Compound, Space group, Case, Functional, Remark, Result
Sr2PtNSb, P4/mmm, "Pb substituting for Sb, 1 in 6", optB88-vdW, doubtful: it includes the strain energy of another functional's geometry, substitutional energy 1.12 eV
ZnAgHf, I4mm, "H_{i} (q = 0) center, 27-atom cell", vdW-DF-C09, -, DOS within ~0.4 eV of EF 0.688 states/eV per atom
Co8W, I4/mmm, "(0 0 1) surface, 3.5 Å film", PBEsol+DMFT, -, highest long-lived on-site d-electron moment in the paramagnetic (PM) phase 0.932 Bohr magnetons; largest instantaneous d-electron local moment 1.629 Bohr magnetons; quasiparticle mass enhancement 2.821
In5PtZr, P4/mmm, "V_{In} (q = 0) center (11-fold site), 28-atom cell", r2SCAN+SOC, -, DOS within ~0.4 eV of EF 0.389 states/eV per atom
ZnRuSrP, P4/nmm, "V_{Zn} (q = 0) center, 32-atom cell, from the pure elements", r2SCAN, doubtful, formation energy E_f 0.35 eV
SnNa4Se4, P-421c, "(0 0 1) surface, 14.5 Å film", r2SCAN, -, IP 5.90 eV
CsLiSnCl6, P312, -, PBEsol, -, ΔHf -1.47 eV per atom
V2Sr2O7, P-1, "Sr_{i} (q = 0) center, 44-atom cell, from the pure elements", r2SCAN, -, formation energy E_f -0.59 eV